strontium aluminum tantalate (space group P4/mmm) by PBE → E_f -3.0 eV/atom
BaZrPb6 (space group P4/mmm) by PET-OMat-S (machine-learned potential) → E_f -0.2 eV/atom
Na2SeO (space group P31m) by LDA (remark: doubtful: it includes the strain energy of another functional's geometry) → E_f -1.1 eV/atom
AlBP2 (space group Cmm2) by PET-OMAD-S (machine-learned potential) (remark: doubtful: it includes the strain energy of another functional's geometry) → E_f 0.2 eV/atom